DFT results

When glassy Ge₂₁Te₅₀Se₂₉ (at.%) is calculated with r²SCAN+rVV10 (remark: a learned potential made the glass; its conductivities tend to be high), the Cahill-Watson-Pohl minimum thermal conductivity at T = 300 K is 0.23 W/m·K, the glass-limit thermal conductivity from Cahill's formula for T ≫ ΘD is 0.23 W/m·K, the longitudinal sound velocity is 2.13 km s⁻¹ and the S-wave velocity is 1.13 km s⁻¹.